First-principles data

At the r2SCAN+SOC level, BaCaAuAg (space group F4̄3m) shows a calculated E_gap of 0.00 eV.
According to r2SCAN+rVV10, Sr₂BiSbO₆ (space group R3̄) has a calculated E_gap of 2.77 eV.
According to HSE06+D3(BJ), BiAsSe3 (space group R3m) (at 3 GPa) has a calculated E_gap of 0.39 eV.
According to rVV10, 3R-NbSe₂ (-1.5% axial strain along [112̄0] at fixed cross-section) has a calculated E_gap of 0.00 eV. When unstrained NbSe2 (P63/mmc) is measured, the band gap is 0 eV (a metal, no gap).
According to sX-LDA, ScAlN2 (space group P4/mmm) (at 3 GPa) has a calculated E_gap of 1.55 eV.
At the rVV10 level, PbCdSSe (space group C2/m) shows a calculated E_gap of 0.67 eV.
At the r2SCANh level, HfZrS4 (space group P2/m) (-1.6% biaxial strain in the (001) plane) shows a calculated E_gap of 1.57 eV.
According to HSE12s, Mg₄Pt₃AuGa₂ (space group C2) (+3% biaxial strain in (001), no Poisson relaxation) has a calculated E_gap of 0.00 eV.
At the SOGGA11-X level, LiSi₂P₃ (space group Imm2) (strained +2.25% in shear between [001] and [100]) shows a calculated E_gap of 2.63 eV.
According to HSE06, NbVFe (space group Imma) ((010) in-plane biaxial strain of -2.4%) has a calculated E_gap of 0.00 eV.
At the LDA level, FePtNi (space group I4mm) shows a calculated E_gap of 0.00 eV.
According to M08-HX, Sc₂S₂Te (space group Immm) ((100) in-plane biaxial strain of +1.5%) has a calculated E_gap of 3.83 eV.